compound & case & theory & remark & result \\
\hline
unpassivated, adsorbate-free p(2x2) Ge(100) with asymmetric surface dimers & reaction GeH4 → GeH3* + H*, surface cell area 1.28 nm², p = 10 Pa & transition-state theory on rev-vdW-DF2//r2SCAN+rVV10 & this method missed its lab check on sticking probabilities; a by-product's leaving isn't counted; a lower path may exist; the product can fall back, so it assumes a further step that takes 1 s & log10 of net reaction events per site per second at 150 °C, disregarding competing reactions -1.8; log10 of net reaction events per site per second at 250 °C, disregarding competing reactions -1.2; log10 of net reaction events per site per second at 350 °C, disregarding competing reactions -1.9; log10 of net reaction events per site per second at 450 °C, disregarding competing reactions -3.1 \\
the reaction RhF* → Rh* + F* on Rh(111) precovered with 23.8 B per nm² & 1.01 nm² cell & harmonic transition-state theory on r2SCAN+rVV10//rev-vdW-DF2 & the same calculation in rev-vdW-DF2 missed its lab check on clean surfaces' barriers; the surface itself rearranges; the layer rearranges into a lower form than its reference; an adsorbed state may be short-lived; the layer has a lower arrangement that the search missed; the saddle has no imaginary mode on a rigid slab; counts from the reactant's rearranged layer; the slab's lower magnetic state isn't used & base-10 logarithm of the per-site reverse rate constant in s⁻¹ at 300 °C and unit coverages -3.1 \\